Simulation summary

In3P2As (space group I-4m2), (100) surface, 6.4 Å film
functional: HSE06@PBE
calculated band gap: 1.18 eV

CdZnTe$_{2}$ (space group R3m, No. 160)
functional: HSE06@PBE
calculated band gap: 1.54 eV

GeO$_{2}$ (space group I4$_{1}$/amd, No. 141), (0 0 1)-oriented surface, d$_{slab}$ = 6.8 Å
functional: GGA-PBE
calculated band gap: 0.00 eV
expt.: bulk GeO2 (amorphous): optical gap 5.63 eV

SnO$_{2}$ (space group P6$_{2}$22, No. 180)
functional: HSE
calculated band gap: 3.44 eV
expt.: SnO2 (P42/mnm): band gap 3.5 eV (approximate)